Calculated properties

* O dangling bond (backed by one Si) near the interface of SiO2 on the polar faces of 4H-SiC, 3.3 Å into the amorphous SiO2 from interface 1, the Si face, (0001), of 4H-SiC against SiO2, total charge 0, reaction: O-H → bare O + H in a nearby bond: r2SCAN + harmonic transition-state theory (remark: one path at one site in one model; the bonds that change differ from those named; only H's modes are counted; no tunnelling; not checked against measurements) forward H/D kinetic isotope effect at 125 °C 4.4, forward H/D kinetic isotope effect at 400 °C 2.6, reverse-rate isotope ratio, H over D, at T = 125 °C 3.7, reverse-rate isotope ratio, H over D, at T = 400 °C 2.3
* intact Al–O bond near the amorphous HfO2/amorphous Al2O3 interface, 0.3 Å into the amorphous Al2O3 from interface 2, total charge 0, reaction: among the atoms of Al-O + H2, a step that breaks H-H and forms Hf-H, Hf-H and O-H: r2SCAN + harmonic transition-state theory (remark: one path at one site in one model; a more direct path may be much lower; only H's modes are counted; no tunnelling; not checked against measurements) forward H/D kinetic isotope effect at 125 °C 2.4, forward H/D kinetic isotope effect at 400 °C 2.2, reverse-rate isotope ratio, H over D, at T = 125 °C 3.1, reverse-rate isotope ratio, H over D, at T = 400 °C 2.1
* regular O atom near the a-Al2O3/a-In3GaZn2O8 interface, 1.4 Å into the amorphous Al2O3 from interface 2, total charge +1, reaction: O-H → H on another O, sought towards the channel's middle: r2SCAN + harmonic transition-state theory (remark: one path at one site in one model; may include a change elsewhere in the stack; only H's modes are counted, with one too many at the saddle; no tunnelling; not checked against measurements) forward H/D kinetic isotope effect at 125 °C 2.0, forward H/D kinetic isotope effect at 400 °C 1.5, reverse-rate isotope ratio, H over D, at T = 125 °C 1.8, reverse-rate isotope ratio, H over D, at T = 400 °C 1.4
* regular Zn-O bond near the boundary between an amorphous SiO2 layer and its amorphous InGaZnO4 underlayer (model 2), 0.1 Å into the amorphous SiO2 from interface 1, total charge 0, reaction: Zn-O + HF → Zn-F + H-O: r2SCAN + harmonic transition-state theory (remark: one path at one site in one model; may include a change elsewhere in the stack; only H's modes are counted, with one too many at the saddle; no tunnelling; not checked against measurements) forward H/D kinetic isotope effect at 125 °C 1.4, forward H/D kinetic isotope effect at 400 °C 1.3, reverse-rate isotope ratio, H over D, at T = 125 °C 1.5, reverse-rate isotope ratio, H over D, at T = 400 °C 1.3